the I4/mmm RbAgO(101)/C2/c Nb2O5(100) interface was studied in r²SCAN+rVV10, where its work of separation equals 0.35 J/m², its shortest distance across equals 2.80 Å and its interface dipole equals -2.20 eV. Within r²SCAN+rVV10, the Fm-3m Co2MnSi(110)/P63/mmc LiO(11-20) interface (remark: this method failed a lab check: work of separation) is found to have a work of separation of 2.34 J/m². Within r²SCAN+rVV10, the Fm-3m Ir(110)/Pm-3m Sr3BiN(110) interface (remark: this method failed a lab check: work of separation) is found to have a work of separation of 2.61 J/m². the Pm-3m TmIn3(100)/P6/mmm HfB2(10-11) interface was studied in r²SCAN+rVV10, where its work of separation equals 2.72 J/m², its shortest distance across equals 2.50 Å and its contact potential equals -0.71 eV. the F-43m InAs(110)/I4/mmm Ba2ZnN2(110) interface was studied in r²SCAN+rVV10, where its work of separation equals 0.74 J/m², its shortest distance across equals 1.93 Å and its interface dipole equals 1.82 eV. Within r²SCAN+rVV10, the TiN(001)/CuAl2-type Ni2B(101) interface is found to have a work of separation of 2.51 J/m², a work of adhesion (at most twice the metal's surface energy) of 2.51 J/m², a contact angle of 66 degrees and a spacing of 1.92 Å. the Ag(001)/Sr-terminated cubic perovskite-type SrVO3(001) interface was studied in r²SCAN+rVV10, where its work of separation equals 0.88 J/m², its work of adhesion (at most twice the metal's surface energy) equals 0.88 J/m² and its contact angle equals 109 degrees. Within r²SCAN+rVV10, the R-3m Bi(0001)/Fm-3m ScN(100) interface (remark: this method failed a lab check: work of separation) is found to have a work of separation of 0.45 J/m². Within r²SCAN+rVV10, R-3c IrF3(01-12) on R-3m MgB9N(0001) is found to have a work of separation of 2.55 J/m², a shortest distance across of 1.46 Å and an interface dipole of 3.03 eV. the P6/mmm TaB2(0001)/P63mc GaN(10-10) interface was studied in r²SCAN+rVV10 (remark: this method failed a lab check: work of separation), where its work of separation equals 3.87 J/m². the Ag(001)/rutile-type OsO2(110) interface was studied in r²SCAN+rVV10, where its work of separation equals 1.45 J/m², its work of adhesion (at most twice the metal's surface energy) equals 1.45 J/m², its contact angle equals 83 degrees and its spacing equals 1.68 Å. Within r²SCAN+rVV10, the Cmcm V2B3(010)/P63/mmc Ti3Al(10-10) interface is found to have a work of separation of 4.90 J/m², a shortest distance across of 2.34 Å and a contact potential of -0.04 eV.